Calculated properties

## θ-aluminum oxide, ε_biax = +1.6% in the (001) plane
PBEsol results
maximum first-shell bond length around oxygen: 2.026 Å
strain perpendicular to the (001) plane: -0.808 %

## GaNbO4 (gallium niobate) (Cmmm), ε_biax = +1% in the (001) plane
PBE results
maximum first-shell bond length around oxygen: 2.129 Å
strain perpendicular to the (001) plane: -0.483 %